| Compound | Symmetry | Functional | Remark | Formation energy per atom [eV per atom] | expt. |
|---|---|---|---|---|---|
| Ti3Zn2Al | P4/mmm, No. 123 | LDA | - | -0.30 | - |
| CuAlSeS | Pm | PET-OMAD-S (machine-learned potential) | - | -0.57 | - |
| Ti2Nb2CN3 | Imm2, No. 44 | HSE06 | doubtful: it includes the strain energy of another functional's geometry | -1.33 | - |
| Mg2HgS3 | Cc, No. 9 | PBEsol+D3 | - | -1.20 | - |
| NiAuTe | F-43m, No. 216 | PBEsol | - | -0.01 | - |
| Bi2Se2Te | Immm | r²SCAN+SOC | doubtful: it includes the strain energy of another functional's geometry | -0.19 | Bi2Se2Te (R-3m): formation enthalpy -128 kJ/mol |
| MoGe2C3 | P3m1, No. 156 | r2SCAN | - | 0.48 | - |
| ordered Mo0.5W1.5O3 | R3, No. 146 | HSE06 | - | -1.53 | - |